Crystal  Case  Functional  Remark  IR band strength gained per cell, quoted for a single line with the same peak height [km/mol]
clean Si(001)-2×1  gain peak (mostly the As-H stretch of AsH2 bonded to Ge; the lower in wavenumber of 2 such) in the infrared difference spectrum (after less before, reacting groups only, field normal to the surface, 20 cm-1 line width) of the step AsH3(g) → AsH2* + H* (at neighbouring atoms of two dimers in one row (bare Ge and bare Ge)), 2.4 nm² cell  r2SCAN+rVV10  not checked against measurements; this method's intensities are noisy on Si and Ge, and weak ones by twofold or more; the product may have lower forms  1.6